Calculated properties

cubic SrO (100) with a cubic La₂Zr₂O₇ (110) overlayer by r²SCAN+rVV10 with HSE06 band edges => valence offset (film less substrate) -0.78 eV, conduction offset (film less substrate) 0.00 eV
F-43m CuBr(110) on I-42d MgSiAs2(110) by r²SCAN+rVV10 with dielectric-dependent hybrid r²SCAN band edges (remark: this method missed its lab check) => valence offset (film less substrate) 0.10 eV, conduction offset (film less substrate) 0.80 eV
hexagonal MoS₂ (0001) with a monoclinic Te₂O₅ (001) overlayer by r²SCAN+rVV10 with HSE06 band edges => valence offset (film less substrate) -2.72 eV, conduction offset (film less substrate) -0.83 eV
F-43m AlSb(110) on I41/a HfGeO4(112) by r²SCAN+rVV10 with HSE06 band edges => valence offset (film less substrate) 3.29 eV, conduction offset (film less substrate) -1.40 eV
monoclinic HfZrO₄ (001) [ferroelectric hafnia (100)] with an orthorhombic ZrO₂ (100) overlayer by r²SCAN+rVV10 with HSE06 band edges => valence offset (film less substrate) 0.06 eV, conduction offset (film less substrate) -0.16 eV
P63mc AlN(11-20) on 4H SiC(11-20) by HSE (remark: this method missed its lab check) => valence offset (film less substrate) -1.93 eV, conduction offset (film less substrate) 0.57 eV
cubic BAs (110) with a tetragonal ZnSnAs₂ (110) overlayer by r²SCAN+rVV10 with HSE06 band edges => valence offset (film less substrate) -0.32 eV, conduction offset (film less substrate) -1.43 eV
tetragonal Pb₂ZrTiO₆ (110) [perovskite (100)] with a rhombohedral KLuS₂ (101̄4) overlayer by r²SCAN+rVV10 with HSE06 band edges => valence offset (film less substrate) 1.29 eV
tetragonal CdZnTe₂ (100) [zincblende (110)] with a cubic HoAuSn (100) overlayer by r²SCAN+rVV10 with HSE06 band edges (remark: 4f levels left out) => valence offset (film less substrate) 0.74 eV, conduction offset (film less substrate) -0.75 eV
Immm CsO(011) on R-3m CaCN2(11-20) by r²SCAN+rVV10 with HSE06 band edges => valence offset (film less substrate) 1.38 eV, conduction offset (film less substrate) -0.24 eV
cubic AgI (110) with a tetragonal InGaSb₂ (100) [zincblende (110)] overlayer by HSE (remark: not checked against measurements) => valence offset (film less substrate) 1.18 eV, conduction offset (film less substrate) -0.98 eV
cubic PbS (100) with a cubic MgSe (100) overlayer by r²SCAN+rVV10 with HSE06 band edges => valence offset (film less substrate) -0.69 eV
tetragonal AgGaS₂ (101) with a tetragonal AgAlSe₂ (101) overlayer by HSE (remark: not checked against measurements) => valence offset (film less substrate) 0.21 eV, conduction offset (film less substrate) 0.25 eV
cubic InP (110) with a cubic AlAs (110) overlayer by r²SCAN+rVV10 with dielectric-dependent hybrid r²SCAN band edges => valence offset (film less substrate) -0.26 eV
tetragonal Zr₃GeO₈ (001) with a monoclinic BiVO₄ (010) overlayer by r²SCAN+rVV10 with HSE06 band edges => valence offset (film less substrate) 0.80 eV, conduction offset (film less substrate) -1.77 eV
rhombohedral AlF₃ (011̄2) with a cubic Li₂S (111) overlayer by r²SCAN+rVV10 with HSE06 band edges => valence offset (film less substrate) 8.28 eV, conduction offset (film less substrate) 1.86 eV
I-42d AgInSe2(110) on Pnma PbCl2(101) by r²SCAN+rVV10 with HSE06 band edges => valence offset (film less substrate) 2.35 eV
trigonal SrGeTeO₆ (0001) with a rhombohedral Cr₂O₃ (0001) overlayer by r²SCAN+rVV10 with HSE06 band edges => valence offset (film less substrate) 2.33 eV, conduction offset (film less substrate) 1.62 eV
tetragonal CdGeAs₂ (110) with a cubic CdS (110) overlayer by r²SCAN+rVV10 with dielectric-dependent hybrid r²SCAN band edges (remark: not checked against measurements) => valence offset (film less substrate) -1.62 eV, conduction offset (film less substrate) 0.53 eV
hexagonal MoTe₂ (0001) with an orthorhombic Cu₂ZnSiS₄ (010) overlayer by r²SCAN+rVV10 with HSE06 band edges => valence offset (film less substrate) -0.12 eV, conduction offset (film less substrate) 1.37 eV
tetragonal ZnSiAs₂ (110) with a cubic BeTe (110) overlayer, fit 3 by HSE (remark: this method missed its lab check) => valence offset (film less substrate) -0.04 eV, conduction offset (film less substrate) 0.65 eV
tetragonal CuAlSe₂ (101) with a tetragonal AgAlS₂ (101) overlayer by HSE (remark: not checked against measurements) => valence offset (film less substrate) -1.06 eV, conduction offset (film less substrate) -0.18 eV
cubic AlSb (110) with a cubic BP (110) overlayer by r²SCAN+rVV10 with HSE06 band edges => valence offset (film less substrate) 0.30 eV, conduction offset (film less substrate) 0.70 eV
cubic AlP (100) with a tetragonal ZnGeP₂ (100) overlayer, fit 2 by r²SCAN+rVV10 with dielectric-dependent hybrid r²SCAN band edges (remark: not checked against measurements) => valence offset (film less substrate) 0.83 eV, conduction offset (film less substrate) 0.16 eV